compound  system  functional  remark  shortest Ti-N distance from the antisite atom [Å]  shortest Ti-Si distance from the antisite atom [Å]  Bader charge of the Ti antisite atom [e]  Hirshfeld magnetic moment of the Ti antisite atom [μB]  Voronoi volume of the Ti antisite atom [Å³]
Ti substituting for Si at the metastable form of the coincidence interface of C54 TiSi2(001) with N-terminated TiN(111)  most stable site, one antisite atom per 1.38 nm², matched at 7:19 surface cells, rotated by 4.2°, TiN strained by -3.1% and -3.6%, with a the shortest axis and c the longest  r2SCAN  an idealized interface, with no sites tried inside the TiN; the clean interface may be only metastable  1.97  2.69  1.58  0.00  12.7